Calculated properties

[DFT (PBEsol)] P21/c monoclinic phase of Hf₀.₅Zr₀.₅O₂ with Lu dopants at 6.25% of cation sites and charge-neutralizing O vacancies at 1.56% of sites, epitaxially strained to the (111) plane of the polar phase at 0% biaxial strain, in its own lowest-energy orientation, single Hf₁₅Zr₁₅Lu₂O₆₃ SQS (remark: not checked against measurements; the monoclinic phase is strongly distorted): shortest edge of the pseudocubic cell = 5.082 Å, middle edge of the pseudocubic cell = 5.187 Å, longest edge of the pseudocubic cell = 5.384 Å
[DFT (PBEsol)] Mg/Ta co-doped tetragonal HfO₂ (P42/nmc) with 6.25% Mg and 12.5% Ta on the cation sites, zero stress, one Hf₂₆Ta₄Mg₂O₆₄ special quasirandom structure (SQS) (remark: not checked against measurements; the tetragonal cell is distorted, and is tetragonal only on average): shortest edge of the pseudocubic cell = 5.027 Å, middle edge of the pseudocubic cell = 5.045 Å, longest edge of the pseudocubic cell = 5.163 Å
[DFT (PBEsol)] polar orthorhombic (Pca21) Hf0.5Zr0.5O2 with Gd on 6.25% of the cation sites and compensating vacancies on 1.56% of the O sites, clamped to the polar phase's (111) plane at -2% biaxial strain, in its own lowest orientation, one quasi-random Hf15Zr15Gd2O63 cell (remark: not checked against measurements): shortest edge of the pseudocubic cell = 5.031 Å, middle edge of the pseudocubic cell = 5.060 Å, longest edge of the pseudocubic cell = 5.209 Å
[HSE06 hybrid DFT] t-ZrO₂:Y (P42/nmc) with 12.5% Y on the cation sublattice and 3.12% charge-compensating V_O on the O sublattice, zero stress, one Zr₂₈Y₄O₆₂ special quasirandom structure (SQS) (remark: not checked against measurements): shortest edge of the pseudocubic cell = 5.122 Å, middle edge of the pseudocubic cell = 5.123 Å, longest edge of the pseudocubic cell = 5.152 Å
[DFT (PBEsol)] antipolar orthorhombic (Pbca) ZrO2, clamped to the polar phase's (001) plane at -1% biaxial strain, in its own lowest orientation (remark: not checked against measurements): shortest edge of the pseudocubic cell = 5.000 Å, middle edge of the pseudocubic cell = 5.095 Å, longest edge of the pseudocubic cell = 5.204 Å
[DFT-LDA] Si-doped tetragonal Hf₀.₅Zr₀.₅O₂ (P42/nmc) with 6.25% of the cation sites substituted, epitaxially strained to the (111) plane of the polar phase at +2% biaxial strain, in its own lowest-energy orientation, single Hf₁₅Zr₁₅Si₂O₆₄ SQS (remark: not checked against measurements; the tetragonal cell is distorted, and is tetragonal only on average): shortest edge of the pseudocubic cell = 5.004 Å, middle edge of the pseudocubic cell = 5.091 Å, longest edge of the pseudocubic cell = 5.147 Å
[r2SCAN meta-GGA] HfO₂ with the tetragonal P42/nmc structure, film constrained in plane to the (101) net of the polar phase, biaxially strained by -2%, in its own energetically favored orientation (remark: not checked against measurements): shortest edge of the pseudocubic cell = 4.929 Å, middle edge of the pseudocubic cell = 5.089 Å, longest edge of the pseudocubic cell = 5.227 Å
[DFT (PBEsol)] Ca/Mo co-doped tetragonal HfO₂ (P42/nmc) with 6.25% Ca and 6.25% Mo on the cation sites, zero stress, one Hf₂₈Ca₂Mo₂O₆₄ special quasirandom structure (SQS) (remark: not checked against measurements; the tetragonal cell is distorted, and is tetragonal only on average): shortest edge of the pseudocubic cell = 5.073 Å, middle edge of the pseudocubic cell = 5.100 Å, longest edge of the pseudocubic cell = 5.157 Å
[DFT-LDA] t-ZrO₂:Y (P42/nmc) with 6.25% Y on the cation sublattice and 1.56% charge-compensating V_O on the O sublattice, epitaxially strained to the (001) plane of the polar phase at +1% biaxial strain, in its own lowest-energy orientation, single Zr₃₀Y₂O₆₃ SQS (remark: not checked against measurements): shortest edge of the pseudocubic cell = 5.012 Å, middle edge of the pseudocubic cell = 5.082 Å, longest edge of the pseudocubic cell = 5.273 Å
[DFT-LDA] Si-doped tetragonal HfO₂ (P42/nmc) with 6.25% of the cation sites substituted, epitaxially strained to the (111) plane of the polar phase at 0% biaxial strain, in its own lowest-energy orientation, single Hf₃₀Si₂O₆₄ SQS (remark: not checked against measurements; the tetragonal cell is distorted, and is tetragonal only on average): shortest edge of the pseudocubic cell = 5.007 Å, middle edge of the pseudocubic cell = 5.024 Å, longest edge of the pseudocubic cell = 5.145 Å
[HSE06 hybrid DFT] Ga/Nb co-doped tetragonal ZrO₂ (P42/nmc) with 12.5% Ga and 12.5% Nb on the cation sites, zero stress, one Zr₂₄Ga₄Nb₄O₆₄ special quasirandom structure (SQS) (remark: not checked against measurements; the tetragonal cell is distorted, and is tetragonal only on average): shortest edge of the pseudocubic cell = 5.027 Å, middle edge of the pseudocubic cell = 5.038 Å, longest edge of the pseudocubic cell = 5.311 Å
[DFT (PBEsol)] t-ZrO₂:Lu (P42/nmc) with 6.25% Lu on the cation sublattice and 1.56% charge-compensating V_O on the O sublattice, zero stress, one Zr₃₀Lu₂O₆₃ special quasirandom structure (SQS) (remark: not checked against measurements): shortest edge of the pseudocubic cell = 5.079 Å, middle edge of the pseudocubic cell = 5.083 Å, longest edge of the pseudocubic cell = 5.157 Å
[DFT-LDA] antipolar orthorhombic (Pbca) HfO₂ doped with 6.25 cat.% Al, charge-compensated by oxygen vacancies on 1.56% of the O sites, epitaxially strained to the (111) plane of the polar phase at -1% biaxial strain, in its own lowest-energy orientation, single Hf₃₀Al₂O₆₃ SQS (remark: not checked against measurements): shortest edge of the pseudocubic cell = 4.919 Å, middle edge of the pseudocubic cell = 4.961 Å, longest edge of the pseudocubic cell = 5.130 Å
[r2SCAN meta-GGA] ZrO₂ in the antipolar Pbca structure, dual-substituted on the cation sublattice with 6.25% Gd and 6.25% Nb, zero stress, one Zr₂₈Gd₂Nb₂O₆₄ special quasirandom structure (SQS) (remark: not checked against measurements): shortest edge of the pseudocubic cell = 5.060 Å, middle edge of the pseudocubic cell = 5.112 Å, longest edge of the pseudocubic cell = 5.277 Å
[DFT-LDA] Hf₀.₅Zr₀.₅O₂ with the tetragonal P42/nmc structure, epitaxially strained to the (101) plane of the polar phase at -2% biaxial strain, in its own lowest-energy orientation, single Hf₁₆Zr₁₆O₆₄ SQS (remark: not checked against measurements): shortest edge of the pseudocubic cell = 4.897 Å, middle edge of the pseudocubic cell = 5.040 Å, longest edge of the pseudocubic cell = 5.120 Å
[r²SCAN+rVV10] m-ZrO₂ (space group P21/c) with substitutional La at 12.5% and Si at 6.25% of cation sites plus charge-compensating vacancies at 3.12% of O sites, zero stress, one Zr₂₆La₄Si₂O₆₂ special quasirandom structure (SQS) (remark: not checked against measurements): shortest edge of the pseudocubic cell = 5.228 Å, middle edge of the pseudocubic cell = 5.249 Å, longest edge of the pseudocubic cell = 5.355 Å
[DFT (PBEsol)] gadolinium-doped ZrO₂ in the polar Pca2_1 phase, Gd on 6.25% of cation sites with compensating V_O on 1.56% of O sites, epitaxially strained to the (111) plane of the polar phase at +2% biaxial strain, in its own lowest-energy orientation, single Zr₃₀Gd₂O₆₃ SQS (remark: not checked against measurements): shortest edge of the pseudocubic cell = 5.117 Å, middle edge of the pseudocubic cell = 5.148 Å, longest edge of the pseudocubic cell = 5.301 Å
[r2SCAN meta-GGA] monoclinic (P21/c) HfO2 with Y on 3.12% of the cation sites, Gd on 3.12% of the cation sites and compensating vacancies on 1.56% of the O sites, stress-free, one quasi-random Hf30YGdO63 cell (remark: not checked against measurements): shortest edge of the pseudocubic cell = 5.135 Å, middle edge of the pseudocubic cell = 5.203 Å, longest edge of the pseudocubic cell = 5.310 Å
[r2SCAN meta-GGA] tetragonal (P42/nmc) ZrO2 with Cr on 12.5% of the cation sites and compensating vacancies on 3.12% of the O sites, stress-free, one quasi-random Zr28Cr4O62 cell (remark: not checked against measurements; the tetragonal cell is distorted, and is tetragonal only on average): shortest edge of the pseudocubic cell = 5.070 Å, middle edge of the pseudocubic cell = 5.107 Å, longest edge of the pseudocubic cell = 5.145 Å
[r²SCAN+rVV10] antipolar orthorhombic (Pbca) Hf0.5Zr0.5O2 with Ga on 3.12% of the cation sites and Ta on 3.12% of the cation sites, stress-free, one quasi-random Hf15Zr15GaTaO64 cell (remark: not checked against measurements): shortest edge of the pseudocubic cell = 5.002 Å, middle edge of the pseudocubic cell = 5.056 Å, longest edge of the pseudocubic cell = 5.224 Å
[r2SCAN meta-GGA] antipolar orthorhombic (Pbca) HfO₂ doped with 3.12 cat.% Ca, charge-compensated by oxygen vacancies on 1.56% of the O sites, epitaxially strained to the (001) plane of the polar phase at -2% biaxial strain, in its own lowest-energy orientation, single Hf₃₁CaO₆₃ SQS (remark: not checked against measurements): shortest edge of the pseudocubic cell = 4.933 Å, middle edge of the pseudocubic cell = 5.146 Å, longest edge of the pseudocubic cell = 5.249 Å
[HSE06 hybrid DFT] Gd/Ta co-doped tetragonal ZrO₂ (P42/nmc) with 3.12% Gd and 3.12% Ta on the cation sites, zero stress, one Zr₃₀GdTaO₆₄ special quasirandom structure (SQS) (remark: not checked against measurements): shortest edge of the pseudocubic cell = 5.081 Å, middle edge of the pseudocubic cell = 5.085 Å, longest edge of the pseudocubic cell = 5.217 Å
[DFT (PBEsol)] antipolar orthorhombic (Pbca) Hf₀.₅Zr₀.₅O₂ doped with 3.12 cat.% Mg, charge-compensated by oxygen vacancies on 1.56% of the O sites, epitaxially strained to the (111) plane of the polar phase at 0% biaxial strain, in its own lowest-energy orientation, single Zr₁₆Hf₁₅MgO₆₃ SQS (remark: not checked against measurements): shortest edge of the pseudocubic cell = 5.018 Å, middle edge of the pseudocubic cell = 5.068 Å, longest edge of the pseudocubic cell = 5.238 Å
[DFT (PBEsol)] antipolar orthorhombic (Pbca) ZrO₂ doped with 9.38 cat.% Cd, charge-compensated by oxygen vacancies on 4.69% of the O sites, zero stress, one Zr₂₉Cd₃O₆₁ special quasirandom structure (SQS) (remark: not checked against measurements): shortest edge of the pseudocubic cell = 5.052 Å, middle edge of the pseudocubic cell = 5.121 Å, longest edge of the pseudocubic cell = 5.205 Å